DFT results

α-ditin pyrophosphate, -1.5% biaxial strain in the (001) plane | PET-OMat-S (machine-learned potential) | E(ε) − E(0) 1.597 meV per atom | mean in-plane normal stress in the tension-positive convention -1.075 GPa